[PBEsol] Mn2O3 (manganese sesquioxide) (space group No. 206), neutral manganese vacancy (V_Mn) (site 1 of 2), 40-atom supercell, Mn-rich conditions: defect formation energy = 1.97 eV
[PBE] Ge4SSe3, neutral germanium vacancy (V_Ge) (next to 2 S and 3 Se) in a sheet, pure-element reservoirs, 32-atom supercell (remark: doubtful: it includes the strain energy of another functional's geometry): defect formation energy = 0.77 eV
[PET-OMat-S+D3(BJ) (machine-learned potential)] Ga4TeSe2S (space group No. 156), neutral gallium on the tellurium site (Ga_Te), pure-element reservoirs, 32-atom supercell: defect formation energy = 1.79 eV
[r²SCAN+rVV10] ScSbSeTe2, neutral tellurium on the selenium site (Te_Se) in a sheet, pure-element reservoirs, 35-atom supercell (remark: doubtful: it includes the strain energy of another functional's geometry): defect formation energy = 0.19 eV
[r2SCAN] CoNiSi2 (space group Pmc21), neutral Si vacancy (next to 2 Co, 4 Ni and 2 Si), 32-atom cell, from the pure elements (remark: doubtful: it includes the strain energy of another functional's geometry): defect formation energy = 2.97 eV
[PBEsol] cubic barium zirconate, neutral barium vacancy (V_Ba), pure-element reservoirs, 40-atom supercell (remark: doubtful: it includes the strain energy of another functional's geometry): defect formation energy = 8.72 eV
[LDA] NbWTe4 (space group No. 187), neutral interstitial niobium (Nb_i), pure-element reservoirs, 24-atom supercell (remark: doubtful: it includes the strain energy of another functional's geometry): defect formation energy = 0.69 eV
[PBEsol] In3Al3P5As (space group P3m1), neutral Al vacancy (site 2 of 3), 36-atom cell, from the pure elements: defect formation energy = 4.73 eV